Calculated properties

Q: What does DFT-PBEsol give for LiPdGa2 in Fm-3m (+2.4% biaxial strain in the (001) plane)?
A: The density is 7.324 g/cm³, the mean distance to the nearest neighbour is 2.652 Å, the shortest distance from Pd to its first shell of neighbours is 2.652 Å, the longest distance from Pd to its first shell of neighbours is 2.652 Å and the strain normal to the (001) plane is -3.350 %.